compound & space group & case & functional & remark & result \\
\hline
film of VN (100) on Sb$_2$Te$_3$ (0001) & - & - & r²SCAN+rVV10 & this method failed a lab check: work of separation & ideal work of separation (W$_{sep}$) 0.520 J/m^2 \\
film of hexagonal C (0001) on LaBO$_3$ (100) & - & - & r²SCAN+rVV10 with HSE06 band edges & this method failed a lab check: a barrier's change between two metals on one substrate & E$_c$ − E$_F$ at the interface 4.34 eV; E$_F$ − E$_v$ at the interface 2.40 eV \\
R-3m GeSb2Te4(0001) on R-3m RbPrSe2(0001) & - & - & r²SCAN+rVV10 & - & ideal work of separation (W$_{sep}$) 0.263 J/m^2; minimum interfacial distance 3.78 Å; dipole potential step across the interface 2.32 eV \\
VPd$_2$ & Immm & (015) facet & r2SCAN & - & workfunction 4.50 eV \\
MgBe$_2$N$_2$ (10$\bar{1}$1)/CuBSe$_2$ (110) heterojunction, lattice match 2 & - & - & r²SCAN+rVV10 with HSE06 band edges & - & valence band offset of the film with respect to the substrate 0.380 eV; conduction band offset of the film with respect to the substrate 3.46 eV \\
Pm-3m ThTe(111) on P21/m MoTe2(001), fit 2 & - & - & r²SCAN+rVV10 & - & ideal work of separation (W$_{sep}$) 1.35 J/m^2; minimum interfacial distance 2.99 Å; work function difference (film minus the substrate) -1.58 eV \\
LaAsTe (001)/cubic ZnS (110) heterojunction & - & - & r²SCAN+rVV10 with HSE06 band edges & - & valence band offset of the film with respect to the substrate 1.98 eV; conduction band offset of the film with respect to the substrate -0.973 eV \\
film of Cu$_3$Al (100) on AgAuF$_4$ (101) & - & - & r²SCAN+rVV10 & this method failed a lab check: work of separation & ideal work of separation (W$_{sep}$) 4.17 J/m^2 \\
film of TiSi$_2$ (010) (Cmcm) on Ge$_4$As$_2$Te$_7$ (0001), lattice match 2 & - & - & r²SCAN+rVV10 & this method failed a lab check: work of separation & ideal work of separation (W$_{sep}$) 1.27 J/m^2 \\
MnCo & Pm$\bar{3}$m & - & r2SCAN & - & average volume per atom 11.5 Å^3/atom \\
Fm-3m ErAs(100) on I4/mcm Ba3TiS5(001) & - & - & r²SCAN+rVV10 & - & minimum interfacial distance 2.55 Å; dipole potential step across the interface 0.347 eV \\
film of IrF$_3$ (01$\bar{1}$2) on Si (110), lattice match 2 & - & - & r²SCAN+rVV10 & - & ideal work of separation (W$_{sep}$) 2.82 J/m^2; minimum interfacial distance 1.68 Å; dipole potential step across the interface 2.71 eV \\
InAlAs$_2$ (001) with a CoSi$_2$ overlayer & - & - & r2SCAN & - & specific interfacial energy 1.99 J/m^2 \\
film of Mo (110) on Si (110) & - & - & r²SCAN+rVV10 & - & minimum interfacial distance 2.42 Å; dipole potential step across the interface -0.147 eV \\
film of trigonal La$_2$O$_3$ (0001) on PbTe (111), lattice match 3 & - & - & r²SCAN+rVV10 & - & ideal work of separation (W$_{sep}$) 0.336 J/m^2; minimum interfacial distance 2.49 Å; dipole potential step across the interface -0.609 eV \\
Sr$_3$Mn/a-HfO$_2$ & - & - & r2SCAN & a learned potential made the glass; this method failed a lab check: effective work function on HfO₂ & WF_eff 3.27 eV \\